Calculated properties

| Compound | Symmetry | Case | Method | Remark | Result |
|---|---|---|---|---|---|
| rhenium substituting for molybdenum in a free-standing 2H Janus MoSSe single layer | - | - | HSE06 | such sites, shapes and spins missed their lab check | total spin magnetization for charge state -1 0.0 μB; distance from Re to the nearest S atom, charge state q = -1 2.32 Å; Bader partial charge on the Re atom, cell charge -1 0.83 e |
| β-ZrF₄(100) slab | - | reaction Zr* + 4 F* + 4 HBr(g) → Zr vacancy + ZrBr4(g) + 4 HF(g) at a top Zr atom (originally bonded to 6 F), surface unit cell of 1.54 nm² | rev-vdW-DF2//r²SCAN+rVV10 | r2SCAN+rVV10 missed its lab check on which materials etch | overall reaction energy per removed atom 3.41 eV |
| bare Mo(110) | - | reaction F* + SiF3* → SiF4 (ligand's removal by a reducing agent's fragment; following SiF4 → SiF3* + F*; the grafted Si is bonded to three Mo of the surface), 1.12 nm² cell | rev-vdW-DF2//r²SCAN+rVV10 | not checked against measurements; a higher saddle may lie on the way | forward reaction barrier, Ea,fwd 0.68 eV; activation energy of the reverse reaction starting from the adsorbed products 0.15 eV; overall energy barrier including desorption (largest rise from any state to a later one) 1.21 eV |
| gas-phase dissociation SnMe3(SiMe3) → SnMe3 + SiMe3 | - | - | ωB97M-V//ωB97X-D3(BJ) | not checked against measurements | BDE at 0 K 2.98 eV |
| aqueous conversion of [In(C6H4O2)2(H2O)2]⁻ (octahedral, singlet, ligand bound by 4 phenolic O) to [In(C6H4O2)(C6H5O2)(OH)(H2O)2]⁻ (octahedral, singlet, ligand bound by 3 phenolic O, protonated at phenolic O) | - | balanced by liquid water; ligand, in any protonation state: catecholate | r²SCAN-D4/SMD//B3LYP-D4 with no outer waters | not checked against measurements | standard Gibbs energy difference (products − reactants) at 25 °C 22.2 kJ/mol |
| Cu | Fm-3m | step along [001] on the (110) surface, unreconstructed, one layer high | r²SCAN+rVV10 on rescaled PBEsol geometries | this method missed its lab check | E_step per unit length (extrapolated to L → ∞ from terrace widths L = 3.8–13.9 Å) 47.3 meV/Å |
| layered hexagonal GaN doped with 4.17 cat% B, held flat | - | film constrained in plane to the (0001) net of the wurtzite phase, equibiaxial strain +3%, alloy modeled by one Ga₄₆B₂N₄₈ SQS | HSE06 on r²SCAN+rVV10 geometries | not checked against measurements | E_VBM − E_VBM(wurtzite film), aligned at the anions 0.18 eV; bottom of the conduction band relative to that in the wurtzite film after aligning at the anion sites 0.18 eV |
| *CH₃CHO → *CH₃CO + *H on the Al/Rh-terminated RhAl(110) facet | - | - | harmonic transition-state theory on r²SCAN+rVV10//rev-vdW-DF2 | the same calculation in rev-vdW-DF2 missed its lab check on barriers | 200 °C forward rate constant, log10(k/s⁻¹) 10.2; 300 °C forward rate constant, log10(k/s⁻¹) 10.8; 400 °C forward rate constant, log10(k/s⁻¹) 11.2; log10 of the reverse reaction rate per site in s⁻¹ at unit coverages and 300 °C 4.0; log10 of the probability of reaction per surface impingement from the gas at 300 °C 0.0 |
| gas-phase dissociation SnCpMe3 → SnCpMe2 + CH3 | - | - | PBE0-D3(BJ)//ωB97X-D3(BJ) | not checked against measurements | BDE at 0 K 2.80 eV |
| niobium disilicide | P6₂22 | randomly located oxygen interstitial defects (O_i), c = 12.2/100 per lattice site | LDA on PBEsol geometries | - | electronic density of states at the Fermi energy, N(EF) 0.34 states/(eV atom) |
| amorphous SiO₂ with 4.1×10¹⁴ OH/cm² | - | reaction [C4H12NSi]* + Ru(cymene)(chd) → [C4H12NSi]Ru(cymene)* + chd (Ru(cymene)(chd) = (1,3-cyclohexadiene)(p-cymene)ruthenium) at a full inhibitor layer of bis(dimethylamino)dimethylsilane (bound by SiMe2(NMe2)2 + H* → SiC4H12N* + C2H7N; 2.1 per nm²), less one molecule per cell,, 1.45 nm² surface unit cell | optB88-vdW//r²SCAN+rVV10 | not checked against measurements; one patch of a glass that a learned potential made; other bonds change too; the reference layer relaxed to a lower form; the separated products may be too high; the slab has a lower form | reaction energy between isolated reactants and isolated products 1.05 eV |
| Rh(C₂H₅)Cl₂* → Rh(C₂H₄)Cl₂* + H* on Rh(111) | - | - | r²SCAN+rVV10//rev-vdW-DF2 | this method puts whole depositions too far uphill; the slab's lower magnetic state isn't used | surface reaction energy ΔE, each adsorbate in its own cell -0.41 eV |
| intermetallic LaRh₃Ga₂ | P6/mmm | cell and coordinates from the r²SCAN meta-GGA | r²SCAN + Boltzmann transport with a constant mean free path | not checked against measurements | three-axis average of the transverse orbital MR at a field-mean free path product of 100 T nm 1.3 %; three-axis average of the transverse orbital MR at a field-mean free path product of 1000 T nm 29 %; orbital Δρ∥/ρ0 averaged over three axes at Bℓ = 100 T·nm 0.74 %; orbital Δρ∥/ρ0 averaged over three axes at Bℓ = 1000 T·nm 12 % |
| elemental silicon | - | Ge_Si-V_Si, N↑ − N↓ equivalent to 0 μB at q = 0 and 1 μB at q = -1, higher-lying local minimum at q = -1 | HSE06 + one-dimensional multiphonon theory | the spin is unsure; from an extrapolated curve; such values missed their lab check badly, and real capture can be far faster | σn(T = 300 K) for direct multiphonon capture of an electron at a defect of charge 0 1e-15 cm²; σn(T = 150 K) for direct multiphonon capture of an electron at a defect of charge 0 4.8e-16 cm²; σn(T = 450 K) for direct multiphonon capture of an electron at a defect of charge 0 1.2e-15 cm²; direct multiphonon electron capture coefficient at room temperature for the defect in charge state 0 2.1e-08 cm³/s; activation energy of the electron capture cross-section near 300 K, charge state 0 0.02 eV |
| anatase TiO2 | I41/amd | Er on Ti's site | r²SCAN with HSE06 band edges | a further charge may be stable; this method missed its lab check | only thermodynamically stable charge state -1 e |
| the gas-phase abstraction IrCl3 + SiH3 → IrCl2 + SiH3Cl | - | - | r²SCAN-D4//ωB97X-D3(BJ) | the same calculation in ωB97M-V missed its lab check on activation energies; strong spin-orbit coupling is left out | activation enthalpy ΔH‡ at 298 K (quartet pathway, relative to isolated reactants) -183.4 kJ/mol |
| bare m-ZrO₂(1̄11) surface | - | surface O atom (bonded to O and 3 Zr; 2.5 Å below the adsorbate-free surface's top heavy atom; O-O 1.48 Å, O-Zr 2.20 to 2.68 Å) beside reacted F2 (split into 2 × F (on Zr)), areal coverage of 0.75 per square nanometer | r²SCAN on r²SCAN+rVV10 geometries | other products may be lower | initial-state Bader charge of O (no core hole) -0.68 e |
| a Si dangling bond (backed by three Si) near the interface of SiO2 on Si(001) under 1.5% biaxial compression | - | 0.9 Å into the Si from interface 2 | HISS | one site in one model; the same calculation in HSE06 failed its lab check | defect level (0/-1) above EV of silicon 1.14 eV |
| an isolated pair of neutral Ar and Zr atoms | - | lowest electronic state found, head-on collision, by centre-of-mass energy | scalar-relativistic MP2 | not checked against measurements | classical turning point at 1000 eV 0.550 Å; classical turning point at 3000 eV 0.3764 Å |
| Al | Fm-3m | cleavage through a sheet of Cd on Al sites in the (111) plane, 3.63 Cd per nm² or 1 per 4 primitive cells of the plane, neutral cell, cut between atomic planes 2.30 Å apart, with Cd in the crystal before cleaving | r²SCAN | - | QTAIM atomic charge q(Cd) -0.82 e; shortest cadmium-aluminum distance 2.82 Å; expansion perpendicular to the sheet 0.14 Å |
| methylated silica glass (SiCOH) with three Si atoms per methyl group (simulation cell Si₃₀C₁₀O₅₅H₃₀) | - | one CH4 molecule | r²SCAN+rVV10 | not checked against measurements; the glass is a bond-switching model | solution energy E_sol at the lowest-energy site (gas-phase reference, negative = bound, median over 5 simulation cells) -0.29 eV; solution energy E_sol including ZPE at the lowest-energy site (vs. the free gas, negative = bound, median of 5 cells) -0.25 eV |
| gas-phase dissociative electron attachment e⁻ + Ir(EtCp)2 → Ir(EtCp)⁻ + EtCp | - | - | PBE0-D3(BJ)//ωB97X-D3(BJ) | not checked against measurements | thermodynamic threshold energy at 0 K 3.51 eV |
| monoclinic hafnium(IV) oxide | P2₁/c | Mg_Hf-V_O, charge -1, spin 1/2, on the O site with 3 Hf at a mean 2.08 Å, about C1 symmetry, nucleus: Mg with 6 O at 2.03 to 2.33 Å, part of the defect, 4.15 Å from the atom with the most spin | PBEsol on HSE06 geometries | - | CQ(²⁵Mg) 7.52 MHz; atomic spin population (Voronoi partitioning) 0.068 electrons |
| non-crystalline In–Ga–Zn oxide with [In]:[Ga]:[Zn] = 1:2:1 | - | O atom (bonded to 1 In, 2 Ga and 1 Zn; 3.89 Å from the defect) at interstitial H (charge -1; as a hydroxyl; nearest metals Ga at 2.3 Å, In at 2.4 Å, Ga at 2.6 Å, Zn at 2.6 Å and In at 2.6 Å) | r²SCAN | such values missed their lab check; a learned potential made the glass; metals trap two of the electrons, and in HSE06 such forms are almost never as stable as charge +1; includes a lasting rearrangement of the glass | nuclear quadrupole coupling constant C_Q of ¹⁷O -1.74 MHz; ηQ 0.60 |
| tantalum heminitride | P3̄1m | Mn_N, lowest-energy inequivalent site | r²SCAN | - | QTAIM atomic charge q(Mn) -1.42 e; μ(Mn) 0.0 μB; relaxation volume 12.9 Å^3; shortest manganese-tantalum distance 2.33 Å |
| reaction Al(CH3CH(CH2)CH3)2(N(CH3)2)* → Al(CH3CH(CH2)CH3)2* + N(CH3)2* on Al-terminated γ-TiAl(110) | - | - | harmonic transition-state theory on rev-vdW-DF2 | this method missed its lab check on barriers | 200 °C forward rate constant, log10(k/s⁻¹) 7.0; 300 °C forward rate constant, log10(k/s⁻¹) 8.2; 400 °C forward rate constant, log10(k/s⁻¹) 9.0; log10 of the reverse reaction rate per site in s⁻¹ at unit coverages and 300 °C 7.3; log10 of the probability of reaction per surface impingement from the gas at 300 °C 0.0 |
| interstitial oxygen in amorphous indium gallium zinc oxide (In:Ga:Zn = 3:1:2) | - | local structure when q = 0: peroxide unit, one O bound to Ga/In at 1.89/2.25 Å, the other to In/In at 2.29/2.31 Å | HSE06 (relaxed in HSE06) | a learned potential made the glass; not checked against measurements, and a related check on crystals missed; the RPA puts such levels lower in energy; one site in one model | (0/2−) transition level below the conduction band 0.77 eV |
| non-crystalline In–Ga–Zn oxide with [In]:[Ga]:[Zn] = 4:1:1 | - | In atom (neighbours O at 2.16, 2.18, 2.25, 2.26 and 2.29 Å; nearest metal Ga at 3.03 Å; 1.85 Å from the defect) with the most spin in its sphere at an O vacancy (charge +1; the missing O was bonded to 2 In and 1 Ga; nearest metals In at 1.9 Å, In at 2.0 Å, Ga at 2.8 Å, In at 3.2 Å and In at 4.0 Å) | r²SCAN | not checked against measurements; a learned potential made the glass; it may ionize in a larger cell; this method's Ga and In couplings were 30 to 70% too small in two measured radicals; the isotropic part lacks core polarization; this form is never the stable one in HSE06 | ¹¹⁵In isotropic hyperfine coupling constant 2302 MHz; ¹¹⁵In HFCC (smallest-magnitude principal component) 2249 MHz; A_mid(¹¹⁵In) (hyperfine principal value of intermediate magnitude) 2256 MHz; ¹¹⁵In A-tensor principal value (largest by absolute value) 2402 MHz |
| an adlayer of Cp on Al-terminated θ-CuAl2(001) | - | 1.46 nm² cell | optB88-vdW//rev-vdW-DF2 | not checked against measurements; the surface itself rearranges | adsorbate formation energy averaged over the layer, 4.8 nm⁻², with chemical potentials set by CH₄(g) and H₂(g) 5.47 eV; adsorbate formation energy averaged over the layer, 5.5 nm⁻², with chemical potentials set by CH₄(g) and H₂(g) 5.78 eV |
| hydrogen-free a-SiOC containing 9 at.% carbon (Si₄₂C₁₀O₆₄ cell) | - | reaction Si-O + HF → Si-F + H-O of one molecule with one Si-O bond, one bond selected for low ETS, r = 1.67 Å, CN(attacked Si) = 4 O, CN(leaving O) = 2 Si, θ(Si–O–Si) = 133° | r²SCAN+rVV10 | barely checked against measurements; the glass is a bond-switching model; probably about 0.2 eV too low, to judge by coupled cluster on molecules | ΔE‡ (relative to the separated gas molecule and glass) 0.06 eV; barrier to reaction from the molecule's energetically most favourable state beside the bond 0.61 eV |
| nickel monoaluminide | Pm3̄m | relaxed [100] tensile loading at a fixed hydrostatic pressure of 8 GPa, with the pressurized crystal as the stress and strain reference | r²SCAN | - | deformation enthalpy at 15% elongation 60.8 meV/atom; deformation enthalpy at 17.5% elongation 78.2 meV/atom; deformation enthalpy at 20% elongation 96.5 meV/atom; deformation enthalpy at 22.5% elongation 116.8 meV/atom; deformation enthalpy at 25% elongation 139.0 meV/atom; deformation enthalpy at 27.5% elongation 164.3 meV/atom |
| AlN | P63mc | recoiling Al atom, wurtzite structure, bonded to 4 N, 192-atom cell at 0 K, kicked along [-0.7 1 -0.3 0.12], 50° from pointing at a bonded neighbour, on a line that passes 0.8 Å from the Al atom 3.0 Å ahead, one trajectory after a recoil of 39.1 eV | PBEsol on r²SCAN geometries | not checked against measurements | stored defect energy after relaxation 11.10 eV |